Crystal; System; Theory; Remark; Result
Si(001)-(2×1):H surface, apart from the reacting sites; reaction Si3H8(g) → Si2H5* + SiH3* (dissociative adsorption) at the two atoms of one dimer (bare Si and bare Si), cell cross-section 2.36 nm² parallel to the surface; transition-state theory on RPBE//r2SCAN+rVV10; "r2SCAN+rVV10 missed its lab check on barriers; a lower path may exist"; "log10 of the rate of crossing the barrier in s⁻¹ (from the gas at 1 Torr, per free site, 400 °C) -4.8; log10 of the rate of crossing the barrier in s⁻¹ (from the gas at 1 Torr, per free site, 600 °C) -3.5; log10 of the rate of crossing the barrier in s⁻¹ (from the gas at 1 Torr, per free site, 800 °C) -2.6; log10 of the rate of crossing the barrier in s⁻¹ (from the gas at 1 Torr, per free site, 1000 °C) -2.0"
amorphous SiO2 with 4.1 OH per nm²; etch step (*O)2SiF(OH) + HF(g) → (*O)2SiF2 + H2O(g) (HF replacing OH), at a site where one Si atom starts bonded to F at 1.59, O at 1.59, O at 1.61, O at 1.63 Å, 1.45 nm² cell; transition-state theory on ωB97M-V//r2SCAN+rVV10; "r2SCAN+rVV10 missed its lab check on barriers; one patch of a glass that a learned potential made; one site of one small amorphous model; the reference surface relaxed to a lower form; the surface is metastable, as it has a lower form"; "log10 of the rate of crossing the barrier in s⁻¹ (from the gas at 1 Torr, per free site, 25 °C) -6.0; log10 of the rate of crossing the barrier in s⁻¹ (from the gas at 1 Torr, per free site, 250 °C) -2.5; log10 of the rate of crossing the barrier in s⁻¹ (from the gas at 1 Torr, per free site, 600 °C) -0.6; log10 of the rate constant of crossing the barrier in s⁻¹ (from the adsorbed state, 25 °C) -3.4; log10 of the rate constant of crossing the barrier in s⁻¹ (from the adsorbed state, 250 °C) 3.2; log10 of the rate constant of crossing the barrier in s⁻¹ (from the adsorbed state, 600 °C) 6.6"
Si0.5Ge0.5(100)-2×1 capped with one F per dimer atom; etch step F2(g) → F (on its neighbour Si and a further Si) + F (on its neighbour Si), with the surface's Si-Si parted (the first reaction of F2 near the Ge-Si dimer bond of (*Si)2(*SiF)GeF), initial bond lengths at one Ge site: Ge–F 1.74 Å, Ge–Si 2.40, 2.41, 2.46 Å, cell area 1.22 nm²; transition-state theory on r2SCAN+rVV10; "this method missed its lab check on barriers; another bond may react more easily; one random arrangement of the alloy; the saddle may be that of another motion"; "log10 of the rate of crossing the barrier in s⁻¹ (from the gas at 1 Torr, per free site, 250 °C) 4.7; log10 of the rate of crossing the barrier in s⁻¹ (from the gas at 1 Torr, per free site, 600 °C) 4.3"
clean Ge(001) 2×1; "reaction Ge2H6(g) → GeH3* + GeH3* (dissociative adsorption; the two halves go to facing atoms of two dimer rows) at whichever two nearby dimer atoms give the lowest path (bare Ge and bare Ge), cell cross-section 2.56 nm² parallel to the surface"; transition-state theory on rev-vdW-DF2//r2SCAN+rVV10; r2SCAN+rVV10 missed its lab check on barriers; "log10 of the rate of crossing the barrier in s⁻¹ (from the gas at 1 Torr, per free site, 300 °C) -0.1; log10 of the rate of crossing the barrier in s⁻¹ (from the gas at 1 Torr, per free site, 400 °C) 0.1; log10 of the rate of crossing the barrier in s⁻¹ (from the gas at 1 Torr, per free site, 500 °C) 0.3; log10 of the rate constant of crossing the barrier in s⁻¹ (from the adsorbed state, 300 °C) 6.8; log10 of the rate constant of crossing the barrier in s⁻¹ (from the adsorbed state, 400 °C) 7.7; log10 of the rate constant of crossing the barrier in s⁻¹ (from the adsorbed state, 500 °C) 8.3"
β-Si3N4(0001) with NH2 and NH coverages of 6.0 and 6.0 nm⁻²; "etch step (*N)2(*NH)SiF + H2O(g) → (*N)2SiF(OH)···*NH2 (H2O adding across the Si-N back bond (to *NH); biaxially strained by -2%), computational cell spanning 1.44 nm² in the surface plane"; transition-state theory on HSE06-D3(BJ)//r2SCAN+rVV10; r2SCAN+rVV10 missed its lab check on barriers; "log10 of the rate of crossing the barrier in s⁻¹ (from the gas at 1 Torr, per free site, 25 °C) -22.2; log10 of the rate of crossing the barrier in s⁻¹ (from the gas at 1 Torr, per free site, 250 °C) -12.1; log10 of the rate of crossing the barrier in s⁻¹ (from the gas at 1 Torr, per free site, 600 °C) -6.6; log10 of the rate constant of crossing the barrier in s⁻¹ (from the adsorbed state, 25 °C) -18.8; log10 of the rate constant of crossing the barrier in s⁻¹ (from the adsorbed state, 250 °C) -6.1; log10 of the rate constant of crossing the barrier in s⁻¹ (from the adsorbed state, 600 °C) 0.6"